Simulation summary

Crystal  Case  Theory  Remark  Result
bare monoclinic HfO2(001)  surface O atom (bonded to 2 Hf, and to B of the adsorbate; level with the adsorbate-free surface's top heavy atom) beside intact adsorbed BF3, coverage 0.95 per nm²  PBEsol ΔSCF on r²SCAN+rVV10 geometries  its lab check passed, but had no case like this; the surface is metastable, as it has a lower form; partly dissociated, with a bond stretched by over 18%; at best metastable, as a reacted form is lower; a bond of the surface opens  core-level O 1s binding energy (from the vacuum level of the adsorbate-free surface, calibrated to one measured line) 537.18 eV; core-level O 1s binding-energy shift (relative to the substrate's own line) 1.00 eV
α-cristobalite SiO2(101) with 4.9 single silanols per nm²  O atom (in a molecule with no bond to the surface; bonded to C and P; one of 3 alike) of intact adsorbed PO(OMe)3, coverage 0.61 per nm²  HSE06 ΔSCF on r²SCAN+rVV10 geometries  its lab check passed, but had no case like this  core-level O 1s binding energy (from the vacuum level of the adsorbate-free surface, calibrated to one measured line) 539.34 eV; core-level O 1s binding-energy shift (relative to the substrate's own line) 1.39 eV
pristine (0001) facet of α-phase Al2O3  O atom (bonded to C, and to Al of the surface) of intact adsorbed COS, adsorbate coverage of 0.73 per nm²  r²SCAN ΔSCF on r²SCAN+rVV10 geometries  its lab check passed, but had no case like this  core-level O 1s binding energy (from the vacuum level of the adsorbate-free surface, calibrated to one measured line) 537.95 eV; core-level O 1s binding-energy shift (relative to the substrate's own line) 2.61 eV; initial-state part of the O 1s shift (relative to the substrate's own line) 2.25 eV; final-state (screening) part of the O 1s shift (relative to the substrate's own line) 0.36 eV
hydroxyl-terminated wurtzite ZnO(0001) with bridging OH at a surface density of 5.6 nm⁻²  surface O atom (bonded to H and Zn, and to Ta of the adsorbate; donating an H bond to O; 0.4 Å above the adsorbate-free surface's top heavy atom) beside the adsorbed product of the step O-H* + Ta(NMe2)5 → O-Ta(NMe2)4* + HNMe2, adsorbate coverage of 0.92 per nm²  r²SCAN ΔSCF on r²SCAN+rVV10 geometries  its lab check passed, but had no case like this; the slab has an unscreened polarization field; the slab's own field lowers the top's lines by roughly 0.2 eV against the substrate's; the product may have lower forms  core-level O 1s binding energy (from the vacuum level of the adsorbate-free surface, calibrated to one measured line) 533.89 eV; core-level O 1s binding-energy shift (relative to the substrate's own line) 0.62 eV; initial-state part of the O 1s shift (relative to the substrate's own line) -0.16 eV